crystal, symmetry, system, theory, result
HMn3O6, Cm, (010) surface, r²SCAN, surface energy 1.68 J/m²
As4CdIn4Se, Cm, -, r2SCAN+rVV10, formation energy -0.42 eV per atom
L12 NiPt3, Pm-3m, (111) surface, r²SCAN, work function 5.28 eV
LaBi2O4Cl, P4/mmm, "temperature: 300, mass of: Cl, mass: 126.9", "Boltzmann equation in r2SCAN+rVV10, with Cl's mass set to 126.9", "mean lattice thermal conductivity at 300 K by the Boltzmann equation in r2SCAN, with one element's mass changed 5.48 W/(m K); lattice thermal conductivity in its best direction at 300 K by the Boltzmann equation in r2SCAN, with one element's mass changed 7.38 W/(m K); lattice thermal conductivity in its worst direction at 300 K by the Boltzmann equation in r2SCAN, with one element's mass changed 1.66 W/(m K); ratio of the best direction's lattice thermal conductivity to the worst's at 300 K by the Boltzmann equation in r2SCAN, with one element's mass changed 4.45; mean lattice thermal conductivity with one isotope of each element at 300 K by the Boltzmann equation in r2SCAN, with one element's mass changed 5.50 W/(m K); mean width of the phonons, as a share of their frequency, at 300 K by the Boltzmann equation in r2SCAN, with one element's mass changed 3.01 %"
perovskite CrO3Tl, -, -, r2SCAN+U+rVV10, "highest vibration at Γ, without the longitudinal shift 653 cm⁻¹; share of the strongest infrared line in the strength of all 16 %; strength of the strongest infrared line 702 km/mol per formula unit; strength per volume of all the infrared lines 77.77 km/mol per Å³"
CaLiPb, P-6m2, -, r²SCAN, depth of absorption at 30.4 nm by TDDFT 22.1 nm; depth of absorption at 58.4 nm by TDDFT 83.2 nm; reflectance at 30.4 nm by TDDFT 0.41 %; reflectance at 58.4 nm by TDDFT 0.10 %
metamunirite (NaO3V), -, -, r²SCAN, bulk modulus 36 GPa
Mn3V2O8, Cmce, -, "r2SCAN+U, quasi-harmonic to first order", mean linear thermal expansion at 300 K by r2SCAN+U 8.8 10⁻⁶/K; mean linear thermal expansion from 300 to 1000 K by r2SCAN+U 9.9 10⁻⁶/K; mean Grüneisen parameter at 300 K by r2SCAN+U 1.10; thermal pressure coefficient at 300 K by r2SCAN+U 2.91 MPa/K
Ho3PS2, Immm, -, r²SCAN, formation energy -2.20 eV per atom
In2Se5, C2/m, -, r2SCAN+rVV10, density 5.44 g/cm³; energy above competing phases 55 meV/atom; cohesive energy 3.11 eV/atom
Co2Sc7Te2, Imm2, -, r²SCAN, net magnetic moment 0.00 μB per atom
BaNi4O8, R-3m, -, derived from displacements and Berry phases for the dielectric response (r2SCAN+U), mean frequency of the polar vibrations 109 cm⁻¹